revPBE gives the neutral tantalum vacancy (V$_\text{Ta}$) in hexagonal TaZrN$_{2}$ in No. 187 (relative to the pure elements, supercell of 36 atoms) (remark: doubtful: it includes the strain energy of another functional's geometry) a defect formation enthalpy ΔH$_{f}$ of 2.36 eV.

r2SCAN predicts that the neutral oxygen vacancy (V$_\text{O}$) in rock-salt cadmium oxide (O-rich environment, 32 atoms per supercell) has a defect formation enthalpy ΔH$_{f}$ of 3.31 eV.

RPBE predicts that neutral lithium in an interstitial position (Li$_\text{i}$) in orthorhombic AlSc$_{2}$N$_{3}$ in No. 71 (relative to the pure elements, supercell of 30 atoms) (remark: doubtful: it includes the strain energy of another functional's geometry) has a defect formation enthalpy ΔH$_{f}$ of 2.71 eV.

SevenNet-l3i5+D3(BJ) (machine-learned potential) predicts that the neutral oxygen vacancy (V$_\text{O}$) (next to 1 Al and 3 Ga) in monoclinic AlGaO$_{3}$ in No. 12 (relative to the pure elements, supercell of 30 atoms) has a defect formation enthalpy ΔH$_{f}$ of 6.44 eV.

MACE-MPA-0 (machine-learned potential) gives the neutral sulfur self-interstitial (S$_\text{i}$) in rhombohedral CuCrS$_{2}$ (copper chromium disulfide) in No. 160 (relative to the pure elements, supercell of 28 atoms) a defect formation enthalpy ΔH$_{f}$ of 1.84 eV.

LAK predicts that the neutral sodium vacancy (V$_\text{Na}$) in α-sodium aluminate (biaxial ε$_{∥}$ = +1.2%, (0001) plane in the ordered lattice's basis, cell size 28 atoms, μ$_{i}$ at pure-element values) (remark: doubtful: it includes the strain energy of another functional's geometry) has a defect formation enthalpy ΔH$_{f}$ of 4.15 eV.

PW91 gives the neutral titanium vacancy (V$_\text{Ti}$) in orthorhombic WTiSi$_{4}$ in No. 22 (relative to the pure elements, supercell of 36 atoms) (remark: doubtful: it includes the strain energy of another functional's geometry) a defect formation enthalpy ΔH$_{f}$ of 2.75 eV.

PBE predicts that neutral tellurium on the cadmium site (Te$_\text{Cd}$) (site 2 of 3) in orthorhombic HgCd$_{3}$MgTe$_{5}$ in No. 44 (relative to the pure elements, supercell of 30 atoms) has a defect formation enthalpy ΔH$_{f}$ of 2.06 eV.

RPBE gives the neutral selenium vacancy (V$_\text{Se}$) in rhombohedral Zn$_{2}$SSe in No. 160 (relative to the pure elements, supercell of 28 atoms) (remark: doubtful: it includes the strain energy of another functional's geometry) a defect formation enthalpy ΔH$_{f}$ of 2.11 eV.

PBE gives the neutral yttrium self-interstitial (Y$_\text{i}$) in monoclinic Ta$_{2}$ScYO$_{8}$ in No. 3 (relative to the pure elements, supercell of 24 atoms) (remark: doubtful: it includes the strain energy of another functional's geometry) a defect formation enthalpy ΔH$_{f}$ of 3.62 eV.

PBEsol gives a neutral Al vacancy (site 1 of 3) in Al3GaP4 in Cm (32-atom cell, from the pure elements) a defect formation enthalpy ΔH$_{f}$ of 4.78 eV.

SevenNet-0 (machine-learned potential) predicts that neutral lithium on the sulfur site (Li$_\text{S}$) (site 1 of 2) in orthorhombic LiGaS$_{2}$ (lithium thiogallate) in No. 33 (relative to the pure elements, supercell of 32 atoms) has a defect formation enthalpy ΔH$_{f}$ of 1.30 eV.

MACE-MPA-0 (machine-learned potential) gives the neutral indium vacancy (V$_\text{In}$) (site 2 of 3) in rhombohedral AlIn$_{3}$O$_{6}$ in No. 146 (relative to the pure elements, supercell of 40 atoms) a defect formation enthalpy ΔH$_{f}$ of 6.40 eV.

r2SCAN gives the neutral boron vacancy (V$_\text{B}$) in AlMoB MAB phase in No. 63 (relative to the pure elements, supercell of 30 atoms) a defect formation enthalpy ΔH$_{f}$ of 1.21 eV.

PBE gives neutral zinc on the tellurium site (Zn$_\text{Te}$) in trigonal Zn$_{2}$SeTe in No. 156 (relative to the pure elements, supercell of 36 atoms) (remark: doubtful: it includes the strain energy of another functional's geometry) a defect formation enthalpy ΔH$_{f}$ of 2.80 eV.

PBE predicts that the neutral gallium self-interstitial (Ga$_\text{i}$) in trigonal Al$_{3}$GaN$_{4}$ in No. 156 (relative to the pure elements, supercell of 32 atoms) (remark: doubtful: it includes the strain energy of another functional's geometry) has a defect formation enthalpy ΔH$_{f}$ of 9.87 eV.